DFT results

When Hg₂SnGeP₄ (space group I4̄) is calculated with HSE, the formation enthalpy is -0.02 eV atom⁻¹.

We ran r²SCAN on Cs3Au2I (space group P4/mmm) and found that its formation enthalpy is -0.87 eV atom⁻¹.

We ran GGA-PBEsol on Na₂ScInCl₆ (space group R3) and found that its formation enthalpy is -1.77 eV atom⁻¹.

We ran MACE-MPA-0 (machine-learned potential) on WSi₂C₃ (space group P6₃mc) and found that its formation enthalpy is 0.02 eV atom⁻¹.

We ran r2SCAN+D3(BJ)-ATM on TiSe₂I₂ (space group C2/m) and found that its formation enthalpy is -0.93 eV atom⁻¹.

When La₂ScInO₆ (space group R3̄) is calculated with r²SCAN, the formation enthalpy is -3.29 eV atom⁻¹.

We ran WC on YAuAgIn (space group F4̄3m) and found that its formation enthalpy is -0.61 eV atom⁻¹.

We ran r2SCAN+D3(BJ)-ATM on HfBC (space group P6₃/mmc) and found that its formation enthalpy is -0.36 eV atom⁻¹.

When MgLaNiSi₂ (space group I4̄m2) is calculated with HSE, the formation enthalpy is -0.62 eV atom⁻¹.

When Cs₂MgTiTe₄ (space group I4̄2m) is calculated with HSE (remark: doubtful: it includes the strain energy of another functional's geometry), the formation enthalpy is -1.03 eV atom⁻¹.

We ran GGA-PBEsol on SrCa₃S₄ (space group P4/mmm) and found that its formation enthalpy is -2.18 eV atom⁻¹.

When TiW₅Si₄ (space group P4/mmm) is calculated with optB88-vdW (remark: doubtful: it includes the strain energy of another functional's geometry), the formation enthalpy is 0.18 eV atom⁻¹.

We ran PET-MAD-S 1.6 (machine-learned potential) on GaAl₂N₂As (space group Cm) and found that its formation enthalpy is -0.77 eV atom⁻¹.

We ran GGA-PBEsol on Cs2GeS3 (space group C2/m) and found that its formation enthalpy is -1.01 eV atom⁻¹.

When Li₂MgGeSe₂S₂ (space group C2) is calculated with HSE, the formation enthalpy is -1.09 eV atom⁻¹.

When Fe₃GaPb₂ (space group P6/mmm) is calculated with BEEF-vdW, the formation enthalpy is 0.27 eV atom⁻¹.